With PET-MAD-S 1.6 (machine-learned potential), we obtain for kesterite-type copper zinc germanium selenide a bulk modulus of 62 GPa.
With GGA-PBEsol, we obtain for orthorhombic V3Mo [Cmcm] a bulk modulus of 218 GPa.
With HSE06, we obtain for hexagonal Ca2Au3Bi [P6/mmm] a bulk modulus of 39 GPa.
With r²SCAN, we obtain for orthorhombic ordered Zr2CuAuAl0.5Ga1.5 [Cmm2] a bulk modulus of 124 GPa.
Calculations on triclinic Zn3Cd3S4Se2 [P1] with Stillinger-Weber (force field) yield a bulk modulus of 70 GPa.
Calculations on monoclinic BaSeP2O8 [C2/m] with GGA-PBEsol yield a bulk modulus of 63 GPa.
Calculations on TiMnTe8 [P422] with PET-OMat-S (machine-learned potential) yield a bulk modulus of 22 GPa.
Calculations on monoclinic Rb3Tl3Cl2Br4 [Cm] with GGA-PBEsol yield a bulk modulus of 18 GPa.